First-principles data

Q: What does HSE06 hybrid DFT give for AgScPt2Ga2 (P-3m1)?
A: The N(E) within ~0.2 eV of E$_{F}$ is 0.281 states/eV per atom.